Computed values

Ga1 Ti4 Zn3 (Pmmm) / PBEsol / magnetization M: 0.00 μ_B/atom
Cu2 O11 Ta4 (C2/c) / r²SCAN / magnetization M: 0.00 μ_B/atom
P1 Ta1 Zr1 (Pnma) / r²SCAN / magnetization M: 0.00 μ_B/atom
ZrPd6Au5 (Cmmm) / r²SCAN / magnetization M: 0.00 μ_B/atom
weberite-type Gd3NbO7 (Cmcm) / r²SCAN+rVV10 (remark: the magnetic order is undecided) / magnetization M: 0.00 μ_B/atom
Br1 Cu2 S1 (I-42d) / r²SCAN / magnetization M: 0.00 μ_B/atom
Ag2 Ba1 Pt3 (P6/mmm) / r²SCAN / magnetization M: 0.00 μ_B/atom
Ac6OsO12 (R-3) / r²SCAN (remark: the magnetic order is undecided) / magnetization M: 0.11 μ_B/atom
La1 Ni1 Zn1 (P-62m) / r²SCAN / magnetization M: 0.00 μ_B/atom
Bi1 Ge2 La4 (I-42d) / r²SCAN+rVV10 (remark: the magnetic order is undecided) / magnetization M: 0.08 μ_B/atom
Ir3Ge7 (Im-3m) / r²SCAN / magnetization M: 0.00 μ_B/atom
As1 Te3 Zr3 (P63/m) / r²SCAN / magnetization M: 0.00 μ_B/atom
As2 Ge1 Te4 (R-3m) / HSE06+D3 / magnetization M: 0.00 μ_B/atom
NbGaGe (Fdd2) / r²SCAN+rVV10 / magnetization M: 0.00 μ_B/atom
Ge2 Ni2 Th1 (I4/mmm) / r²SCAN / magnetization M: 0.00 μ_B/atom
P1 Sc2 Tl1 (P63/mmc) / r²SCAN+rVV10 / magnetization M: 0.00 μ_B/atom
Ba3 Cl1 F1 In2 O5 (I4mm) / r²SCAN / magnetization M: 0.00 μ_B/atom
RbGeIO6 (P312) / HSE06 / magnetization M: 0.00 μ_B/atom
As1 Cu1 O4 (C2/c) / PBEsol / magnetization M: 0.00 μ_B/atom
O32 Sc7 Tc1 V8 (C2) / r²SCAN / magnetization M: 0.00 μ_B/atom
As1 Si1 Te2 Zr2 (P-4m2) / r²SCAN+rVV10 / magnetization M: 0.00 μ_B/atom
Ni2 Si3 (Pnma) / r²SCAN / magnetization M: 0.00 μ_B/atom
Er2 Mo1 O6 (C2/c) / HSE06 (remark: 4f moments left out) / magnetization M: 0.00 μ_B/atom
NaCaAlF6 (P-31c) / r²SCAN / magnetization M: 0.00 μ_B/atom
As7 S48 Sb24 Sc1 (Cm) / r²SCAN+D4 / magnetization M: 0.00 μ_B/atom
Sr7CdSn8F48 (Fm-3m) / r²SCAN0 / magnetization M: 0.00 μ_B/atom
Ca8 Co7 La8 Mn1 Nb8 O48 (P1) / r²SCAN+U / magnetization M: 0.03 μ_B/atom
Ge1 Li1 Sb1 Se3 (P21/c) / r²SCAN+rVV10 / magnetization M: 0.00 μ_B/atom
As2 Eu1 Sr1 (P-62m) / r²SCAN+rVV10 (remark: the magnetic order is undecided) / magnetization M: 0.00 μ_B/atom
Al3 Fe1 Sc4 (Im-3m) / r²SCAN / magnetization M: 0.07 μ_B/atom
AlB2-type yttrium diboride (P6/mmm) / r²SCAN / magnetization M: 0.00 μ_B/atom
C1 Cr2 Mo1 (Cmcm) / r²SCAN / magnetization M: 0.00 μ_B/atom